1. trigonal titanium manganese fluoride Ti2MnF9 (No. 164): HSE12 theoretical bandgap 0.00 eV
2. tetragonal In-Mn-Pd compound In4MnPd5 (No. 123): DFT (LDA) (remark: not the ground state) magnetization M 0.41 μB per atom
3. Nb3PtS8 (P-3m1): vdW-DF2 theoretical bandgap 0.00 eV
4. Co2Ru4Ni6Cu3 (C2/m), -0.75% uniaxial strain along [010]: DFT-PBEsol volume 11.4 Å3/atom
5. rhombohedral magnesium zinc oxide Mg7ZnO8 (No. 166): MACE-MPA-0 (machine-learned potential) formation enthalpy -2.66 eV/atom
6. Ru2NiPdSi2 (P4/mmm): DFT-r2SCAN theoretical density 9.216 g/cm^3, mean nearest-neighbor separation 2.476 Å, lattice constant a 2.904 Å, length of lattice vector c 9.045 Å, mean distance d_avg of the 8 nearest atoms from the Pd site 2.811 Å
7. tetragonal Hg2CdSTe2 (No. 119): DFT-PBEsol minimum optical phonon frequency ω_min at the Γ point (imaginary modes negative) 18.55 cm^-1
8. tetragonal AISe, uniaxial strain ∥ [001]: +2.4%: DFT-PBEsol reflectivity at 589 nm 32.13 %, index of refraction at 589 nm 2.976, imaginary refractive index (589 nm) 1.316, index of refraction at 193 nm 1.679, imaginary refractive index (193 nm) 1.936 [expt.: unstrained AgInSe2 (chalcopyrite, I-42d): refractive index = 2.62 (at 10600 nm)]
9. Nb2WS2Se4 (P3m1): rev-vdW-DF2 formation enthalpy -0.85 eV/atom
10. monoclinic Bi4STe5 (No. 8), shear strain of +2.25% between the [010] and [001] directions: r²SCAN+D3(BJ) mean nearest-neighbor separation 2.983 Å, smallest first-neighbour distance of tellurium 3.035 Å, maximum distance from Te to its first-shell neighbors 3.317 Å
11. rhombohedral magnesium scandium nitride Mg2ScN (No. 166), lattice parameters set to Mg2InN values: DFT-HSE06 bulk modulus K 73 GPa
12. Sc6ZrTiO2 (Cm): DFT-r2SCAN bulk modulus K 90 GPa
13. rhombohedral Co-Sn compound Co4Sn (No. 166): PET-OMat-S (machine-learned potential) minimum optical phonon frequency ω_min at the Γ point (imaginary modes negative) 64.14 cm^-1
14. tetragonal niobium(V) fluoride (No. 85): HSE06+BSE binding energy Eb of the lowest-energy direct exciton 3.687 eV, excitation energy of the lowest-lying bright excitonic state 4.767 eV, index of refraction n at a wavelength of 589 nm accounting for electron-hole attraction 1.618
15. trigonal Al4B2P5Sb (No. 156): DFT-r2SCAN volume 18.7 Å3/atom
16. tetragonal calcium tantalum oxide Ca2TaO4 (No. 139): WC theoretical bandgap 0.00 eV
17. cubic zinc nickel sulfide ZnNi3S4 (No. 215): DFT (LDA) mean density of states in a window of roughly ±0.2 eV centred on EF 0.819 states/eV per atom
18. monoclinic Hf5S2Se8 (No. 12): r²SCAN+rVV10 mean distance d_avg of the 6 nearest atoms from the Hf site 2.640 Å
19. monoclinic InAlTeS2 (No. 8): rVV10 volume 26.6 Å3/atom
20. orthorhombic niobium ruthenium silicide NbRu6Si5 (No. 65): PET-OMat-S (machine-learned potential) bulk modulus K 239 GPa
21. tetragonal Mn-Fe-Co compound Mn3FeCo4 (No. 123): rVV10 mean density of states in a window of roughly ±0.2 eV centred on EF 0.767 states/eV per atom, spin polarisation in the vicinity of the Fermi level 73.89 %, polycrystalline shear modulus in the Voigt-Reuss-Hill approximation 105.2 GPa, E_VRH 267.2 GPa, elastic constant C11 299.4 GPa, elastic constant C12 141.5 GPa
22. L10 AuCu (No. 123), uniaxial strain ∥ [110]: +0.8%: EAM (force field) (remark: doubtful: it relaxed to a cell whose proportions differ from the given one's by over 8%) E_strained − E_unstrained 0.226 meV atom⁻¹, uniaxial tensile stress (negative in compression) 0.639 GPa
23. Ge4Zn2O4Br3Cl (P1), at 4 GPa: BEEF-vdW theoretical bandgap 2.33 eV
24. cubic titanium platinum germanide Ti4Pt7Ge6 (No. 229), at p = 2.5 GPa: DFT-PBEsol theoretical bandgap 0.00 eV
25. LiCu3 (Pm-3m): DFT-PBEsol (remark: doubtful: the k-mesh, or the interpolation on it, may be too coarse) mean density of states in a window of roughly ±0.2 eV centred on EF 0.342 states/eV per atom, avg. Fermi velocity vF 7.428 10⁵ m/s
26. cubic Nb-Ni-Pt compound Nb6NiPt (No. 200): DFT-r2SCAN theoretical density 10.01 g/cm^3, mean nearest-neighbor separation 2.624 Å, lattice constant a 5.125 Å, mean distance d_avg of the 12 nearest atoms from the Pt site 2.869 Å
27. cubic Pt-Fe compound PtFe15 (No. 221): MACE-MPA-0 (machine-learned potential) polycrystalline P-wave velocity 5.995 km/s, shear sound speed (polycrystalline) 3.151 km/s, Debye temperature from elastic constants 455.7 K
28. monoclinic C4H7BrClNS2 (No. 9): PET-MAD-S 1.6 (machine-learned potential) volume 13.8 Å3/atom
29. orthorhombic dizirconium silicide (No. 62), +2.4% (001) biaxial strain, out-of-plane dimension fixed: DFT-PBEsol mean density of states in a window of roughly ±0.4 eV centred on EF 1.007 states/eV per atom, E_strained − E_unstrained 16.37 meV atom⁻¹, average in-plane normal stress (+ tensile, − compressive) 5.883 GPa
30. monoclinic Sr2AuSbO6 (No. 12), lattice parameters set to Sr2AuBiO6 values: DFT-r2SCAN mean nearest-neighbor separation 2.092 Å, mean distance d_avg of the 6 nearest atoms from the Sb site 2.027 Å
31. tetragonal PtTiGeSi (No. 99): rSCAN formation enthalpy -0.43 eV/atom
32. rhombohedral silver tin chloride Ag2SnCl6 (No. 148): PET-OMAD-S+D3(BJ) (machine-learned potential) volume 22.6 Å3/atom